Calculated properties

When holes in NaScGe2O6 in C2/c, no. 15 is calculated with HSE06 + spin-orbit coupling, the peak relaxation-time-normalized power factor at 300 K is 9.4 ×10¹⁰ W/(m K² s), the peak relaxation-time-normalized power factor at 600 K is 16 ×10¹⁰ W/(m K² s) and the peak relaxation-time-normalized power factor at 900 K is 18 ×10¹⁰ W/(m K² s).